Computed values

[r²SCAN] AlS (P63/mmc): theoretical density = 2.16 g cm⁻³, formation energy with respect to competing phases = 18 meV per atom, cohesive energy Ec = 4.29 eV per atom
[r²SCAN] TlPaO3 (Pm-3m): theoretical density = 9.57 g cm⁻³, formation energy with respect to competing phases = -44 meV per atom, cohesive energy Ec = 6.34 eV per atom
[r²SCAN+rVV10] Na4Ca2H (P-3m1): theoretical density = 1.27 g cm⁻³, cohesive energy Ec = 1.66 eV per atom
[r²SCAN] LiAlTa2O5 (P-6c2): theoretical density = 8.41 g cm⁻³, formation energy with respect to competing phases = 297 meV per atom, cohesive energy Ec = 6.43 eV per atom
[r²SCAN] ScZrPd6 (I4mm): theoretical density = 10.11 g cm⁻³, formation energy with respect to competing phases = 51 meV per atom, cohesive energy Ec = 5.12 eV per atom, D(EF) = 0.38 per eV per atom
[r²SCAN] AlGe2Si2As (P3m1): theoretical density = 3.84 g cm⁻³, formation energy with respect to competing phases = 36 meV per atom, cohesive energy Ec = 4.10 eV per atom
[r²SCAN] V2MoTc (Fm-3m): theoretical density = 8.82 g cm⁻³, formation energy with respect to competing phases = 10 meV per atom, cohesive energy Ec = 5.61 eV per atom, D(EF) = 0.53 per eV per atom
[r²SCAN] Ti7N6 (R-3): theoretical density = 5.26 g cm⁻³, formation energy with respect to competing phases = 3 meV per atom, cohesive energy Ec = 6.59 eV per atom, D(EF) = 0.36 per eV per atom
[r²SCAN] Np2Fe3Co (P63/mmc): theoretical density = 12.31 g cm⁻³, formation energy with respect to competing phases = 73 meV per atom, cohesive energy Ec = 4.59 eV per atom, D(EF) = 1.38 per eV per atom
[r²SCAN] Zr2CO (C2/c): theoretical density = 6.92 g cm⁻³, formation energy with respect to competing phases = 45 meV per atom, cohesive energy Ec = 7.40 eV per atom, D(EF) = 0.30 per eV per atom
[r²SCAN+rVV10] Na9CoGe6O18 (R3c): theoretical density = 4.04 g cm⁻³, formation energy with respect to competing phases = 43 meV per atom, cohesive energy Ec = 4.56 eV per atom
[r²SCAN] MnPd6Tl (I4mm): theoretical density = 11.83 g cm⁻³, formation energy with respect to competing phases = 14 meV per atom, cohesive energy Ec = 4.02 eV per atom, D(EF) = 0.67 per eV per atom